V_O with added N near the a-SiO2/a-InGaZnO4 interface (model 2), 1.2 Å deep in a-InGaZnO4, measured from interface 1; TASK (remark: one site in one model; the defect moves or rebonds away from this site; an unsure charge correction; its depth differs with its charge; the same calculation in HSE06 missed its lab check); E_t − E_v (+4/+1), a-InGaZnO4 1.03 eV
O vacancy with 2 of its neighboring O swapped for 2 N, near the a-Al2O3/a-InGaZnO4 interface, 0.6 Å deep in a-Al2O3, measured from interface 1; DFT (r2SCAN) (remark: one site in one model; involves a charge at which two N have bonded as N2 or its anion; includes a wider rearrangement of the stack; an unsure charge correction; the same calculation in HSE06 missed its lab check); E_t − E_v (+6/0), a-InGaZnO4 1.50 eV
magnesium substituting for gallium together with added hydrogen near the amorphous HfO2/amorphous InGaZnO4 interface, 3.1 Å deep in a-InGaZnO4, measured from interface 1; TASK (remark: one site in one model; a metastable level in HSE06; involves a charge at which the stack's own anions bond to each other; its depth differs with its charge; the same calculation in HSE06 missed its lab check); E_t − E_v (+2/+1), a-InGaZnO4 1.32 eV